First-principles data

1. Mn3InN (space group Pm-3m, cubic): DFT (PBEsol) K0 190 GPa
2. Fe2Ga5 (space group P4/mbm, tetragonal): DFT (r2SCAN) K0 100 GPa
3. Y2BC2 (space group I4/mmm): r2SCAN+rVV10 K0 124 GPa
4. KMgSb (space group P4/nmm, tetragonal): r2SCAN+rVV10 K0 27 GPa